Simulation summary

LiRuAs2O6 [R3] was studied in HSE06 (remark: not the ground state; doubtful), where its hole effective mass (harmonic mean over directions) equals 5.025 m0 and its maximum site-projected spin moment equals 1.740 Bohr magnetons.
BeAg2SiS4 [I-42m] was studied in r2SCAN (remark: doubtful), where its hole effective mass (harmonic mean over directions) equals 1.197 m0.
Within r²SCAN+rVV10, Pb3CdSe3Te [R3m] is found to have a hole effective mass (harmonic mean over directions) of 0.300 m0.
Within r2SCAN, GaAl2B2P5 [R3m] is found to have a hole effective mass (harmonic mean over directions) of 0.354 m0.
Within EV93, K2NaAu3C6 [C2/m] is found to have a hole effective mass (harmonic mean over directions) of 0.807 m0.
Mg2Cd3Se2Te3 [Imm2] was studied in PBEsol, where its hole effective mass (harmonic mean over directions) equals 0.271 m0, its arithmetic mean of the Voigt and Reuss shear moduli equals 13.49 GPa, its polycrystalline Young's modulus (Hill) equals 36.63 GPa, its νH equals 0.357 and its longitudinal wave velocity of the polycrystalline aggregate equals 3.510 km s⁻¹.
Within PBEsol, MgAg2SnS4 [I-4] is found to have a hole effective mass (harmonic mean over directions) of 0.368 m0, an arithmetic mean of the Voigt and Reuss shear moduli of 15.36 GPa, a polycrystalline Young's modulus (Hill) of 42.50 GPa, an elastic stiffness constant C11 of 72.40 GPa and an elastic stiffness constant C12 of 55.44 GPa.
Within PBEsol, Sr2CaMgO4 [Cmmm] is found to have a hole effective mass (harmonic mean over directions) of 1.006 m0, an arithmetic mean of the Voigt and Reuss shear moduli of 60.71 GPa, a polycrystalline Young's modulus (Hill) of 151.3 GPa, a maximum zone-centre vibrational frequency of the computational cell of 516.3 cm⁻¹, a νH of 0.246 and a longitudinal wave velocity of the polycrystalline aggregate of 6.443 km s⁻¹.